Calculated properties

- wurtzite GaN in P63mc, Ca on Ga's site next to interstitial F, charge -1, spin 1/2, about C1 symmetry, nucleus: Ca with 1 F at 2.19 Å and 4 N at 2.22 to 2.40 Å, part of the defect, 2.4 Å from the atom with the most spin: HSE (remark: the isotropic part lacks core polarization) smallest principal ⁴³Ca hyperfine interaction constant by absolute value -4.65 MHz, intermediate-magnitude principal value of the ⁴³Ca hyperfine tensor -4.82 MHz, ⁴³Ca principal hyperfine constant A3 (largest in magnitude) -16.6 MHz
- α-Al2O3 in R-3c, Ca on Al's site next to a vacancy of O, charge +2, spin 1/2, about C1 symmetry, nucleus: Ca with 8 O at 2.10 to 2.79 Å, part of the defect, 2.78 Å from the atom with the most spin: HSE (remark: the isotropic part lacks core polarization) smallest principal ⁴³Ca hyperfine interaction constant by absolute value 1.86 MHz, intermediate-magnitude principal value of the ⁴³Ca hyperfine tensor 2.56 MHz, ⁴³Ca principal hyperfine constant A3 (largest in magnitude) 2.57 MHz